Calculated properties

FeCrF6 [P312]
functional: r²SCAN+U
net magnetization: 0.2 μB/atom

TlGaAlI3 [P21/m]
functional: r²SCAN+rVV10
net magnetization: 0.0 μB/atom

Cs3CuSiTe3Se [Cm]
functional: DFT (r2SCAN)
net magnetization: 0.0 μB/atom

Ag2InGaTe4 [I-42m]
functional: HSE06+D3
net magnetization: 0.0 μB/atom

CsK8Br [R3m]
functional: optB86b-vdW
net magnetization: 0.0 μB/atom

BeThN2 [R-3m]
functional: r²SCAN+rVV10
net magnetization: 0.0 μB/atom

Mo2O3(PO4)2 [Pc]
functional: r²SCAN+U
net magnetization: 0.0 μB/atom

CuAl2Si2As5 [C2]
functional: DFT (r2SCAN)
net magnetization: 0.0 μB/atom

W2PN [P-6m2]
functional: DFT (r2SCAN)
net magnetization: 0.0 μB/atom

BaMgCdBiSb [P3m1]
functional: DFT (r2SCAN)
net magnetization: 0.0 μB/atom

NiGeO4 [Cmmm]
functional: DFT (r2SCAN)
net magnetization: 0.0 μB/atom

Si4N5 [C2/m]
functional: DFT (r2SCAN)
net magnetization: 0.0 μB/atom

Al2Ge2S7 [Pmn21]
functional: DFT (r2SCAN)
net magnetization: 0.0 μB/atom

SnO [R-3]
functional: DFT (r2SCAN)
net magnetization: 0.0 μB/atom

Rb2Te2 [P-62m]
functional: r²SCAN+rVV10
net magnetization: 0.0 μB/atom

CoIrSe3 [P21/c]
functional: r²SCAN+rVV10
net magnetization: 0.0 μB/atom